crystal & case & functional & remark & distance of E_F below the VB edge [eV] & ε_c − ε_F [eV] \\
\hline
silicon-doped InP (F-43m) with a dopant concentration of 3.1×10²⁰ atoms/cm³ (1.56% of the phosphorus replaced) & ordered neutral dopants, r2SCAN+rVV10 lattice parameters of the pristine host, spin-orbit coupling neglected & r2SCAN & not checked against measurements & 0.103 & 1.116 \\